DFT results

IrNb3S6 (P6322) by r2SCAN meta-GGA -> E_form -1.12 eV/atom
tetragonal Na4TeO5 (I4) by DD-RSH-CAM with spin-orbit coupling -> computed band gap E_g 5.99 eV